compound  space group  system  functional  remark  surface energy [J/m^2]  experiment
beta-Co  -  (111) surface plane, 10.0 Å film  PBEsol  -  2.48  Co (Fm-3m): mean surface energy = 1.95 J/m² (solid-vapour, near melting point)
VS  Pnma  (001) surface plane, 5.7 Å film  PBEsol  -  1.16  -
Mg4SSe3  P-6m2  (11-20) surface, 6.7 Å film  LDA  doubtful: it includes the strain energy of another functional's geometry  0.56  -
Ga2Al3Sb5  C2  (100) surface plane, 14.5 Å film  PBE  doubtful: it includes the strain energy of another functional's geometry  0.78  -
CdZnTe2  R3m  (11-20) surface plane, 9.0 Å film  PET-OMat-S (machine-learned potential)  -  0.18  -
Si2CGe  R3m  (11-20) surface plane, 5.1 Å film  PBEsol  doubtful: it includes the strain energy of another functional's geometry  0.83  -
In3Al3P3Sb2As  P31m  (10-10) surface plane, 12.6 Å film  RPBE+D3  doubtful: it includes the strain energy of another functional's geometry  0.34  -
rock-salt KF  -  (001) surface plane, 16.3 Å film  PBE  -  0.18  -
LiAuAsCl  Pmmn  (010) surface plane, 7.1 Å film  SevenNet-l3i5 (machine-learned potential)  -  0.32  -
K2S  Fm-3m  (111) surface plane, 4.3 Å film  PBE  -  0.17  -
TaNbGa6  Cmme  (110) surface, 11.5 Å film  MACE-MPA-0 (machine-learned potential)  -  1.17  -
C40 NbSi2  P6222  (0001) surface plane, 6.6 Å film  PW91  doubtful: it includes the strain energy of another functional's geometry  2.16  -
MgZnO2  C2/m  (010) surface plane, 7.5 Å film  r2SCAN+D3(BJ)  -  2.38  -
ZrGeO4  I41/a  (001) surface plane, 8.0 Å film  PET-OMat-S (machine-learned potential)  -  0.84  -
Al4GeO8  C2/m  (001) surface, 15.1 Å film  rigid-ion Morse (force field)  -  2.41  -
zinc-blende GaN  F-43m  (110) surface, 6.4 Å film  vdW-DF-cx  doubtful: it includes the strain energy of another functional's geometry  2.02  -